Compound & Space group & Case & Method & Calculated band gap [eV] & lab value \\
\hline
AgTaO3 & R-3c & -0.75% uniaxial strain along [0001] & PBEsol & 1.73 & - \\
tetragonal Cs1 K1 Mg1 Se2 & P$\bar{4}$m2, #115 & - & GW (G₀W₀@LDA) & 2.61 & - \\
B1 magnesium monoxide & - & +3% uniaxial strain parallel to [111] & GW (G₀W₀@PBE) & 6.47 & unstrained MgO (rock-salt, Fm-3m): band gap = 8.0 eV (approximate value) \\
cubic lutetium monotelluride (LuTe) & Fm$\bar{3}$m, #225 & using the LaTe cell parameters & PBEsol & 0.00 & - \\